First-principles data

NdPaO4 (I41/amd) was studied in r2SCAN meta-GGA (remark: 4f moments left out), where its net spin moment equals 0.00 μ_B/atom.
In1 Se2 Sm1 (R-3m) (temperature: 300, carriers: holes, doping: 19) was studied in r2SCAN's bands with HSE06's correction to the gap (with spin-orbit coupling) (remark: 4f levels left out), where its calculated band gap with SOC equals 0.95 eV.